{"compound": "orthorhombic CdMgO8S2", "space_group": "Amm2", "system": "N(O) (site 2 of 4), 12.5% N", "method": "PBE+D3", "net spin moment of the cell [μB]": 1, "largest spin moment on one atom [μB]": 0.285}
{"compound": "trigonal CHf2N2Zr", "space_group": "P-3m1", "system": "V(N)×, 24-atom cell, from the pure elements", "method": "r²SCAN", "formation energy [eV]": 3.66}